DFT results

When p-type transport in sulvanite-type Cu₃TaS₄ is calculated with r2SCAN with spin–orbit coupling, the Seebeck coefficient at 600 K (doping 1e+18 per cm³) is 697 μV/K, the Seebeck coefficient at 600 K (doping 1e+19 per cm³) is 499 μV/K, the Seebeck coefficient at 600 K (doping 1e+20 per cm³) is 306 μV/K and the Seebeck coefficient at 600 K (doping 1e+21 per cm³) is 138 μV/K. When ZrSi₂ in #63 is calculated with DFT (r2SCAN), the plasma energy is 3.7 eV, the root mean square Fermi speed is 0.66 ×10⁶ m/s, the coupling weighted logarithmic mean phonon energy is 28 meV, the coupling weighted root mean square phonon energy is 32 meV, the lambda times mean square phonon energy is 230 meV² and the phonon energy below which half of lambda lies is 30 meV.